Computed values

Compound & Symmetry & System & Theory & WF [eV] \\
\hline
AlNb$_2$Ta & P4/mmm & (1 1 0) surface, 4.8 Å thick film & DFT-r2SCAN & 4.78 \\